the reaction Ru(C6H6)(chd)* → Ru(cyclo[CH2CHCHCHCHCH])(C6H6)* + H* on Ru(0001) precovered with 7.5 CO per nm² (1.59 nm² cell, chd: 1,3-cyclohexadiene) was studied in rev-vdW-DF2 (remark: this method missed its lab check on clean surfaces' barriers), where its activation barrier from the adsorbed reactant equals 1.01 eV and its energy of the transition state less that on the clean surface, both relative to the gas equals -0.51 eV.
An N atom (bonded to 3 Si) of intact adsorbed trisilylamine on fluorinated m-HfO2(-111) at a coverage of 18.3 F atoms nm⁻² (surface concentration Γ = 0.76 nm⁻²) was studied in HSE06 ΔSCF on r²SCAN+rVV10 geometries (remark: not checked against measurements; the surface is metastable, as it has a lower form; a bond of the surface opens), where its core-level N 1s binding-energy shift (relative to N bonded to 3 Si in gaseous SiH3(NSi2H6)) equals -0.14 eV.
The reaction Si-CH3 + HBr → Si-Br + CH4 of one molecule with one Si-CH3 bond in organosilicate glass (SiCOH) with one methyl group to three Si (modelled as Si30C10O55H30) (at one 1.83 Å bond picked as typical, with the attacked Si bonded to 3 O and 1 C, and the leaving C to 3 H and 1 Si at angles of 110°, 111° and 111° to the bond) was studied in r²SCAN on r²SCAN+rVV10 geometries (remark: not checked against measurements; the glass is a bond-switching model), where its energy of the molecule beside the bond before it reacts (relative to the free gas and the empty glass) equals 0.16 eV.
Within ωB97X-D3(BJ), the bimolecular gas-phase exchange Sn(CH3)3Cl + Al(CH3)3 → Sn(CH3)4 + Al(CH3)2Cl is found to have a reaction entropy at 298 K and 1 bar of -7.4 J/(mol K) and a zero-point contribution to the reaction enthalpy of 2.8 kJ/mol.
Rh on Co's site in CoSi2 in Fm-3m (rich limits set by the pure elements or spontaneous vacancies, ignoring other compounds) was studied in optB86b-vdW on r²SCAN geometries (remark: not checked against measurements), where its solution energy (Co-rich, Rh from bulk Rh) equals 0.11 eV and its solution energy (Si-rich, Rh from bulk Rh) equals -1.23 eV.
HCOOH* → HCOO* + H* on Rh(211) already carrying 5.6 × 10¹⁴ Cl adatoms/cm² (surface cell area 1.07 nm²) was studied in RPBE//rev-vdW-DF2 (remark: not checked against measurements), where its reaction energy (each species adsorbed separately) equals 0.27 eV.
The complex formed by Hf replacing La and Hf replacing La in hexagonal lanthanum oxide (charge +1, spin 1/2, about C1 symmetry, nucleus: O with 1 Hf at 2.05 Å and 3 La at 2.39 to 2.46 Å, 2.05 Å from the atom with the most spin, mean of 2 alike) was studied in r²SCAN on HSE06 geometries (remark: this charge is never the stable one), where its net spin on the atom (in its Voronoi cell) equals 0.064 electrons.
the reaction RuCl2(CO)2* → RuCl(CO)2* + Cl* on Al/Ru-terminated RuAl(110) was studied in rev-vdW-DF2, where its Ru-Cl distance in the transition state (breaking bond) equals 3.10 Å, its magnitude of the transition state's imaginary frequency (rigid slab) equals 55 cm-1, its net Bader charge on the adsorbate in the transition state equals -2.46 e and its zero-point correction to the forward barrier equals -0.01 eV.
Within HSE06 ΔSCF on r²SCAN+rVV10 geometries, a C atom (in C6H17N3Zr; bonded to 2 H, N and Zr) of the adsorbed product of the step O-Zr(NMe2)3* + O → O-Zr(NMe2)2(NMeCH2)* + OH (earlier: Zr(NMe2)4 binds at O-H and loses NMe2 as HNMe2) on hydroxylated α-cristobalite SiO2(101) (single silanols, 4.9 OH/nm²) (surface concentration Γ = 0.61 nm⁻²) (remark: not checked against measurements; the product may have lower forms; less sure, as electrons probably drifted into a level that the hole pulls down) is found to have a core-level C 1s binding-energy shift (relative to C bonded to 3 H and N in gaseous Zr(NMe2)4, a mean over 8 such atoms) of -1.09 eV.
Decohesion at a (100) layer of niobium atoms substituting for titanium in cubic titanium nitride in No. 225 (2.79 Nb/nm² (1 per 4 in-plane primitive cells), charge-neutral cell, cleaved between planes 2.12 Å apart, Ti and N in the outermost layer of both faces) was studied in DFT-r2SCAN (remark: not checked against measurements), where its change in the rigid work of separation per Nb atom (from the pure crystal's) equals 0.01 eV, its peak traction (in rigid separation) equals 32.5 GPa and its relative change in the peak traction (from the pure crystal's) equals 1.4 %.
Within rev-vdW-DF2, an ordered monolayer of the aminosilane C15H33NSi (O-H* + R-SiMe2(NMe2) → O-SiMe2R* + HNMe2, R = undec-10-enyl) on 4H-SiC(0001), with one OH on each top Si atom (3.05 molecules per nm², 1 per cell) (remark: not checked against measurements; on the hexagonally stacked one of this polytype's two terraces; the reference surface relaxed to a lower form) is found to have a reaction energy per molecule (from the uncoated surface and the gas, negative if favourable) of -0.85 eV and a reaction energy per area (from the uncoated surface and the gas, negative if favourable) of -2.6 eV/nm².
A freestanding 2.33 nm (110) film of cubic OsAl in No. 221 (number of atomic layers: 11, T: 300 K, transport axis: [001]) was studied in RPBE on rescaled r²SCAN geometries (remark: not checked against measurements), where its ballistic conductance per width equals 34.6 G₀/nm, its ballistic conductance per cross-sectional area equals 1.14 ×10¹⁵ S/m², its ratio to the bulk's ballistic conductance per area equals 0.923 and its ratio to the bulk's conductivity (at the same constant relaxation time) equals 0.755.